[HISS] monoclinic hafnium dioxide (space group P2₁/c), substitutional Ag on the Hf site, spin magnetic moments of 1 and 0 μB in charge states +2 and +1, respectively, metastable in charge state +1: generalized coordinate change ΔQ, charge states +2/+1 = 3.24 amu^½ Å, largest atomic displacement between the +2 and +1 charge states = 0.13 Å
[HISS] 4H-carborundum, substitutional Cl on the C site, at the h site of C, total magnetic moment 0 μ_B for q = +3 and 1 μ_B for q = +2, metastable configuration for q = +3: generalized coordinate change ΔQ, charge states +3/+2 = 1.44 amu^½ Å, largest atomic displacement between the +3 and +2 charge states = 0.25 Å
[HISS] alpha-quartz silicon dioxide, B–vacancy complex (B_{Si}–V_{O}), spin magnetic moments of 0 and 1 μB in charge states +1 and 0, respectively, metastable in charge state 0: generalized coordinate change ΔQ, charge states +1/0 = 10.38 amu^½ Å, largest atomic displacement between the +1 and 0 charge states = 0.98 Å
[HSE06] H interstitial at the a-SiO₂/a-InGaZnO₄ interface, structural model 2, 5.0 Å deep in the amorphous SiO₂ measured from interface #2, number of bonds: 1 to O for charge +1 e, 1 to Si for charge -1 e (remark: one site in one model; one charge is only metastable; this method missed its lab check; includes rebonding): offset ΔQ of the potential energy minima in the configuration coordinate diagram, +1/0 = 11.7 amu^½ Å
[DD-r2SCAN] HfZrO4 (space group Pc), Cu on Hf's site, net spin 3 μB at charge 0 and 2 μB at charge -1 (remark: the same atoms are lower as another defect; the spin is unsure): generalized coordinate change ΔQ, charge states 0/-1 = 3.35 amu^½ Å, largest atomic displacement between the 0 and -1 charge states = 0.21 Å
[HISS] diamond cubic elemental silicon, vacancy, overall spin moment 0 μB when the defect charge is 0, 1 μB when it is -1 (remark: the spin is unsure): generalized coordinate change ΔQ, charge states 0/-1 = 3.05 amu^½ Å, largest atomic displacement between the 0 and -1 charge states = 0.24 Å
[HSE06] O vacancy near the nitrided SiO₂/4H-SiC interface (polar faces), d = 4.3 Å into a-SiO₂ from interface #2, 4H-SiC(0001̄) (C face)/SiO₂ (nitrided), site CN = 2 (to Si) (remark: one site in one model; not converged with the cell's size; this method missed its lab check; includes rebonding): offset ΔQ of the potential energy minima in the configuration coordinate diagram, +2/0 = 15.5 amu^½ Å
[HSE06] vacant O site near the boundary between non-crystalline HfO₂ and non-crystalline InGa₃Zn₂O₈, a-HfO₂ side, 2.0 Å from interface 2, site with 3 Hf nearest neighbors (remark: one site in one model; one charge is only metastable; not converged with the cell's size; a charge may be bound only by the small cell; a lower structure may be missing; this method missed its lab check; includes rebonding): offset ΔQ of the potential energy minima in the configuration coordinate diagram, +2/0 = 12.7 amu^½ Å
[HISS] α-aluminium oxide (space group R3̄c), substitutional Se on the O site, overall spin moment 1 μB when the defect charge is +1, 0 μB when it is 0 (remark: one charge is never the lowest (negative U)): generalized coordinate change ΔQ, charge states +1/0 = 1.40 amu^½ Å, largest atomic displacement between the +1 and 0 charge states = 0.14 Å
[HSE06] wurtzite gallium(III) nitride (space group P6₃mc), substitutional P on the N site, overall spin moment 1 μB when the defect charge is +1, 0 μB when it is 0: generalized coordinate change ΔQ, charge states +1/0 = 1.22 amu^½ Å, largest atomic displacement between the +1 and 0 charge states = 0.07 Å
[r2SCAN] monoclinic gallia, Ga interstitial, overall spin moment 1 μB when the defect charge is +2, 0 μB when it is +1 (remark: one charge is never the lowest (negative U)): generalized coordinate change ΔQ, charge states +2/+1 = 2.56 amu^½ Å, largest atomic displacement between the +2 and +1 charge states = 0.22 Å
[DD-r2SCAN] alpha-germanium, Ga–vacancy pair (Ga_{Ge}–V_{Ge}), overall spin moment 0 μB when the defect charge is -1, 1 μB when it is -2 (remark: the spin is unsure; depends on the cell's size): generalized coordinate change ΔQ, charge states -1/-2 = 1.13 amu^½ Å, largest atomic displacement between the -1 and -2 charge states = 0.05 Å